Computed values

Crystal; Symmetry; Case; Functional; Result
calcium zinc aluminum germanide (Ca₃ZnAl₃Ge₂); No. 157; Cu_Ge, 1 in 6; OFR2; average DOS within approximately ±0.4 eV of the Fermi level 0.326 states/eV per atom
La5Ga2; Ibam; (010) surface, 15.0 Å film; PBEsol; average DOS within approximately ±0.2 eV of the Fermi level 1.341 states/eV per atom
nickel gallium antimonide (Ni₅Ga₂Sb); No. 139; -; r²SCAN+rVV10; enthalpy of formation -0.25 eV per atom
magnesium zinc oxide (MgZn₂O₃); No. 164; Ga_Zn (site 2 of 2), 1 in 16; r2SCAN; "length of lattice vector a 3.013 Å; unit-cell edge length c 14.76 Å; mean dopant–neighbour distance over the 6 closest atoms 2.048 Å; ΔV/V (per-atom volumes) 0.976 %"